| Crystal | Space group | Case | Functional | Remark | Result |
|---|---|---|---|---|---|
| Zr4GaC2P | P-6m2 | - | optB88-vdW | - | density of electronic states g(E) within roughly 0.4 eV on either side of the Fermi level 0.421 states/eV per atom |
| MnBi2S4 | C2/m | neutral S-on-Mn antisite (site 1 of 2), 28-atom cell | r²SCAN | not the ground state | calculated width of the largest electronic gap close to EF 0.540 eV; calculated occupied-unoccupied gap 0.000 eV |
| Pd4Au5 (010) surface | Immm | 8.5 Å thin film | LDA | - | WF 5.23 eV |
| ZrMnRhGe | F-43m | - | r²SCAN | - | calculated electronic band gap 0.31 eV |
| ZrPo (10-10) surface | P63/mmc | 16.3 Å thin film | HSE06 | - | density of electronic states g(E) within roughly 0.2 eV on either side of the Fermi level 0.482 states/eV per atom |
| Mo3CrC4 (100) surface | Imm2 | 7.1 Å thin film | HLE17 | - | density of electronic states g(E) within roughly 0.2 eV on either side of the Fermi level 0.497 states/eV per atom |
| Mg5CdS6 (010) surface | C2/m | 11.1 Å thin film | r²SCAN+rVV10+SOC | doubtful: it includes the strain energy of another functional's geometry | surface energy σ 1.14 J m⁻² |
| Nb3S4 | P63/m | Te at the S position (6-fold site), on 1 of 16 sublattice sites | HSE12s | - | density of electronic states g(E) within roughly 0.4 eV on either side of the Fermi level 0.327 states/eV per atom |